monoclinic Rb2PuBr4Cl2 (space group #12) | r2SCAN+rVV10 | electron density-of-states effective mass 14 mₑ | NC (300 K) 1.3e+21 per cm³ | E(next same-spin CB) − E(lowest CB) 0.20 eV | valence-band hole effective mass 6.7 mₑ | hole density-of-states effective mass 8.3 mₑ | effective density of states for holes at T = 300 K 6e+20 per cm³
monoclinic PbWO4I (space group #12) | r2SCAN with spin–orbit coupling | valence-band spin-splitting energy 0.00 meV | spin-splitting parameter α of the valence band 0.00 eV Å | energy separation of the spin-split conduction bands 0.00 meV | spin-splitting coefficient α for conduction electrons 0.00 eV Å
rhombohedral Ca4MnF10 (space group #166) | r2SCAN+U | paramagnetic Curie–Weiss temperature -23 K
orthorhombic Cu2ZnSI2 (space group #36) | r2SCAN+rVV10 | EFG tensor eigenvalue Vzz for I 6.32 ×10²¹ V/m² | I-site field-gradient asymmetry parameter 0.10 | modulus of the iodine nuclear quadrupole coupling e²Qq/h 105 MHz | highest nuclear quadrupole resonance frequency of iodine 31.5 MHz
HgSe (space group Pmmn) | r2SCAN+rVV10 | average Bader volume of Hg 26.3 Å^3 | average Bader volume of Se 29.5 Å^3
cubic cesium hafnium iodide (Cs2HfI6) (space group #225) | r2SCAN+rVV10 | E_f -1.5 eV atom⁻¹
triclinic Ni6O7 (space group #2) | r2SCAN+U shifted to the HSE06 gap | n(589 nm) at 13° from c 2.52 | n(589 nm) at 34° from the a axis 3.26 | n (λ = 589 nm, E at 45° to b) 3.71
monoclinic SnN2F2 (space group #8) | r2SCAN+rVV10 | band-gap shift per unit pressure -100 meV/GPa | calculated dE_g/d ln V 0.95 eV | bulk modulus B 9.5 GPa
AgAu14Al (space group P4/mmm) | r²SCAN | ρλ along the worst axis 11.3 ×10⁻¹⁶ Ω m²
tetragonal MgIr2Ga (space group #123) | r²SCAN | ε2^inter(0.5 eV) 36 | ε2^inter(0.75 eV) 11 | ε2^inter(1 eV) 5.7 | ε2^inter(1.25 eV) 6.0 | ε2^inter(1.5 eV) 7.0 | ε2^inter(2 eV) 12
hexagonal Cr4GeAsN2 (space group #187) | r²SCAN | electron occupation of the 3d subshell per chromium atom 4.8 | band center ε_3d − EF of occupied Cr states -2.80 eV | electron occupation of the 4s subshell per germanium atom 1.5 | band center ε_4s − EF of occupied Ge states -9.03 eV | electron occupation of the 4p subshell per germanium atom 2.9 | band center ε_4p − EF of occupied Ge states -3.54 eV
cubic Ra2GdOsO6 (space group #225) | r²SCAN | energy above the convex hull 0.0 meV/atom | cohesive energy (E_coh) 5.88 eV atom⁻¹ | theoretical density 9.63 g/cc | formation energy with SOC -2.664 eV atom⁻¹